First-principles data

When the complex formed by fluorine on the nitrogen site and arsenic on the nitrogen site in hexagonal gallium mononitride (charge +1, spin 1/2, about C1 symmetry, nucleus: Ga with 3 N at 1.93 to 1.94 Å and 1 As at 2.31 Å, 3.69 Å from the atom with the most spin) is calculated with r2SCAN on HSE06 geometries (remark: this charge is never the stable one), the quadrupole coupling eQVzz/h of ⁶⁹Ga is 7.50 MHz and the net spin on the atom (in its Voronoi cell) is 0.010 electrons.
We ran DD-PBE0 on HSE06 geometries on Sn on Ga's site next to Zn on Ga's site in beta-Ga2O3 (C2/m) (charge +1, spin 1/2, on the Ga site with 4 O at a mean 1.84 Å and the Ga site with 6 O at a mean 2.00 Å, about Cs symmetry, nucleus: Ga with 6 O at 1.88 to 2.10 Å, 4.36 Å from the atom with the most spin, mean of 2 alike) (remark: the sign means little, as η is near 1) and found that its quadrupole coupling eQVzz/h of ⁶⁹Ga is 16.8 MHz.